DFT results

We ran PBEsol ΔSCF on r2SCAN geometries on a selenium–oxygen defect pair (Se_Si–O_i) in diamond cubic Si (charge 0, atom: Si with 1 O at 1.61 Å, 2 Si at 2.32 Å and 1 Se at 2.43 Å, 1.6 Å from the defect) (remark: such values missed their lab check; one k-point can split like atoms by about 0.3 eV; the frozen core may make Si's shifts 10 to 20% too large; less sure, as charge may have moved towards the hole) and found that its core-level Si 2p binding-energy shift (relative to the perfect crystal) is 1.04 eV.
We ran transition-state theory on rev-vdW-DF2//r2SCAN+rVV10 on the reaction O-H* + SiH(NMe2)3 → O-SiH(NMe2)2* + HNMe2 (SiH(NMe2)3 = tris(dimethylamino)silane) on methylated amorphous SiO2 as a model for SiOCH, with 2.8 Si–CH3 nm⁻² and 1.4 OH nm⁻² (1.45 nm² slab cell, gas phase at 10 Pa) (remark: this method missed its lab check on sticking probabilities; a higher saddle may lie on the way; one patch of a glass that a learned potential made; the slab may have a lower form) and found that its Arrhenius activation energy of the reaction from the adsorbed state (250 °C) is 0.53 eV, its log10 of the rate constant of the reaction from the adsorbed state in s⁻¹ (250 °C) is 6.2, its log10 of the reverse rate constant in s⁻¹ (250 °C) is 11.1 and its log10 of the reaction probability per collision (250 °C) is -5.4.
When gaseous SbHCl (name: chlorohydridoantimony) is calculated with ωB97X-D3(BJ), the Sb-H distance is 1.707 Å, the Sb-Cl distance is 2.336 Å and the Cl-Sb-H angle is 93 degrees.
When the gas-phase reaction MoCl3 → MoCl2 + Cl is calculated with RPBE//PBE0-D3(BJ), the reaction enthalpy at 298 K is 380.3 kJ/mol.
When the gas-phase reaction P(OtBu)3 + H2O → P(OH)(OtBu)2 + tBuOH is calculated with PBE0-D3(BJ) (remark: not checked against measurements), the reaction enthalpy at 298 K is -2.0 kJ/mol and the reaction entropy at 298 K and 1 bar is 41 J/(mol K).
We ran LAK ΔSCF on r2SCAN geometries on an O atom (neighbours Ga at 1.83 Å (which has 3 O), Zn at 1.90 Å (4 O), Zn at 2.02 Å (5 O); 2.44 Å from the defect) at an O vacancy holding one H (charge -1; as H on metal; the missing O was bonded to 2 Ga and 1 Zn; nearest metals Ga at 1.8 Å, Zn at 1.9 Å, Ga at 2.7 Å, Ga at 3.1 Å and Ga at 3.4 Å) in amorphous In-Ga-Zn oxide (In:Ga:Zn = 1:1:4) (remark: not checked against measurements; a learned potential made the glass; it may ionize in a larger cell; metals trap two of the electrons, and in HSE06 such forms are almost never as stable as charge +1; without the cell's charged background, about 0.2 eV higher per unit of positive charge) and found that its core-level O 1s binding-energy shift (relative to its element's mean in the defect-free film) is -1.01 eV.
When the gas-phase reaction Co(dmamp)2 → Co(dmamp) + dmamp (dmamp: 1-dimethylamino-2-methyl-2-propoxo) is calculated with a collision-limit estimate on ωB97M-V//PBE0-D3(BJ) (remark: not checked against measurements), the log10 of an upper bound on the high-pressure rate constant in s⁻¹ (200 °C) is -29.9, the log10 of an upper bound on the high-pressure rate constant in s⁻¹ (300 °C) is -20.7 and the log10 of an upper bound on the high-pressure rate constant in s⁻¹ (400 °C) is -14.2.
We ran HSE06-D3//r2SCAN+rVV10 on AlEt3 adsorbed on hydroxylated monoclinic HfO2(-111), with 2.3 terminal OH and 2.3 bridging OH per nm² (coverage 0.76 per nm², intact) (remark: not checked against measurements; counts from the monomer, though the vapour can be largely dimers; a bond of the surface opens) and found that its adsorption energy (negative if bound) is -2.37 eV.
When the reaction O-H* + O-GaMe2* → (O)2GaMe* + CH4 (later ligand exchange; following O-H* + GaMe3 → O-GaMe2* + CH4; the grafted Ga is bonded to one O and one OH of the surface) on hydroxylated (0001) surface of α-Al2O3 with a bridging OH density of 15.3 nm⁻² (periodic surface cell, 1.37 nm²) is calculated with rev-vdW-DF2//r2SCAN+rVV10 (remark: r2SCAN+rVV10 missed its lab check on barriers), the activation barrier is 1.25 eV and the reverse barrier (from the adsorbed products) is 1.86 eV.
We ran harmonic transition-state theory on rev-vdW-DF2 on AlF3(ads) → AlF2(ads) + F(ads) on the Mo(111) surface (remark: this method missed its lab check on barriers) and found that its log10 of the forward rate constant in s⁻¹ (200 °C) is 3.9, its log10 of the forward rate constant in s⁻¹ (300 °C) is 5.5, its log10 of the forward rate constant in s⁻¹ (400 °C) is 6.7, its log10 of the backward rate constant in s⁻¹ (300 °C, per site at unit coverages) is 9.8 and its log10 of the reaction probability per collision from the gas (300 °C) is 0.0.
When SiFI adsorbate on TaSi2(10-12), Si-terminated is calculated with rev-vdW-DF2, the shortest bond from adsorbate Si to surface Si is 2.42 Å, the shortest bond from adsorbate Si to surface Ta is 2.50 Å, the shortest bond from adsorbate I to surface Ta is 3.05 Å, the F-Si bond length within the adsorbate is 1.61 Å and the Si-I bond length within the adsorbate is 2.61 Å.
When one NO molecule in hydrogenated amorphous silicon nitride (SiN:H) with 20% H (modelled as Si44N62H26) (at one cell's bottleneck, centred 0.99 Å from the nearest atom of the undisturbed glass, closest contact N to Si 1.99 Å) is calculated with transition-state theory on r2SCAN+rVV10 (remark: not checked against measurements; the glass is a bond-switching model; the search can miss sites where the gas takes an electron or reacts; for the intact gas, which may also react with the glass; the gas reacts beyond the saddle; the gas is partly an ion, which semilocal DFT favours; some of the gas's spin passes to the glass; uncertain by an order of magnitude or more; a real film may be far more permeable), the log10 of the permeability in mol/(m s Pa) (that cell's, dilute gas, 25 °C) is -82.2, the log10 of the permeability in mol/(m s Pa) (that cell's, dilute gas, 200 °C) is -57.9 and the log10 of the permeability in mol/(m s Pa) (that cell's, dilute gas, 400 °C) is -45.5.
When CHCHCC on Cu(111) is calculated with rev-vdW-DF2, the shortest bond from adsorbate C to surface Cu is 1.92 Å, the longest C-C bond length within the adsorbate is 1.42 Å and the C-H bond length within the adsorbate is 1.10 Å.
We ran ωB97M-V without VV10//ωB97X-D3(BJ) on gaseous Mo(CO)(NO) (name: carbonyl(nitrosyl)molybdenum) (remark: a ground state's spin is unsure) and found that its dipole moment is 5.94 D.
When the reaction Hf(NEtMe)4 → Hf(NEtMe)3* + NEtMe* (with further changes of bonds; Hf(NEtMe)4 = tetrakis(ethylmethylamido)hafnium) on Cu2O(100) model of the Cu native oxide, with 5.6 bridging OH sites per nm² (simulation cell cross-section 1.43 nm²) is calculated with HSE06-D3(BJ)//r2SCAN+rVV10 (remark: not checked against measurements; other bonds change too), the reaction energy (from the separated reactants to the adsorbed products, with the surface annealed) is -2.55 eV.
When the gas-phase reaction CH3CH2OH + cyclo[OSiH2OSiH2OSiH2] → CH3CH2OSiH2OSiH2OSiH2OH (second reactant: a molecular model of a siloxane ring of three Si; surface modeled: silica) is calculated with PBE0-D3(BJ)//ωB97X-D3(BJ) (remark: not checked against measurements), the activation enthalpy at 298 K (from separated reactants, singlet path) is 74.7 kJ/mol.
When an O atom (bonded to 1 In, 1 Ga and 1 Zn at 1.87 to 2.09 Å) in a-InGaZnO4 cooled at a rate of 3 × 10¹² K/s (non-defective cell, melt-quench realization 5) is calculated with r2SCAN with semicore states (remark: such values missed their lab check; a learned potential made the glass), the quadrupole coupling C_Q of ¹⁷O is 2.86 MHz.
We ran ωB97M-V//ωB97X-D3(BJ) on gaseous HfCpBr2⁻ (singlet, anion of: dibromo(cyclopentadienyl)hafnium) (remark: a ground state's spin is unsure) and found that its electronic energy of the triplet relative to the singlet is 0.07 eV.
We ran LAK + Landauer transport on F_i at the (011) twin boundary in TiSi2 (C54) (0.88 solute atoms per nm², with a the shortest axis and c the longest) (remark: the same calculation in r2SCAN missed its lab check on pure metals' clean boundaries; may not be converged) and found that its specific resistance added to the clean boundary's is 0.268 fΩ m², its specific resistance is 1.08 fΩ m², its mean electron reflection probability is 39.9 % and its Landauer conductance per area is 0.3699 ×10¹⁵ S/m².
We ran HSE06 on interstitial W in wurtzite GaN (space group P63mc) (net spin 1 μB at charge +3 and 2 μB at charge +2, in a metastable form at charge +2) and found that its mass-weighted displacement ΔQ between the charge states (+3/+2) is 3.86 amu^½ Å and its largest displacement of an atom between the charge states (+3/+2) is 0.23 Å.
When a free-standing 2.33 nm thick (110) film of AlIr (space group Pm-3m) (11 atomic layers thick, [1-10] transport direction, T = 300 K) is calculated with PBEsol + non-self-consistent spin-orbit coupling on rescaled r2SCAN geometries (remark: not checked against measurements), the ballistic conductance per width (Fermi level shifted by -0.2 eV) is 8.02 G₀/nm, the ballistic conductance per width (Fermi level shifted by -0.1 eV) is 7.42 G₀/nm, the ballistic conductance per width (Fermi level shifted by +0.1 eV) is 7.18 G₀/nm and the ballistic conductance per width (Fermi level shifted by +0.2 eV) is 8.30 G₀/nm.
When the gas-phase reaction SbMe2F → SbMe2 + F is calculated with ωB97M(2)//PBE0-D3(BJ), the bond dissociation enthalpy at 298 K is 458.4 kJ/mol.
When interstitial nitrogen in monoclinic ZrO2 (charge -1, at a 3-fold site of O, C1 symmetry, local vibrational mode: the only one, mainly a stretch of O-N) is calculated with PBEsol at r2SCAN's lattice (remark: its lab check passed, but had no case like this; the structure may be metastable in r2SCAN), the harmonic wavenumber is 902 cm-1.
When an O atom (bonded to 1 In and 2 Ga; 3.17 Å from the defect) at an O vacancy holding two H (charge +2; as one H on metal and a hydroxyl; the missing O was bonded to 1 In and 2 Ga; nearest metals Ga at 1.8 Å, In at 2.1 Å, Ga at 2.2 Å, In at 3.3 Å and Ga at 3.6 Å) in a-In-Ga-O (cation ratio In:Ga = 1:2) is calculated with r2SCAN (remark: such values missed their lab check; a learned potential made the glass; the structure isn't a minimum in HSE06), the quadrupole coupling C_Q of ¹⁷O is -5.42 MHz and the field-gradient asymmetry η is 0.63.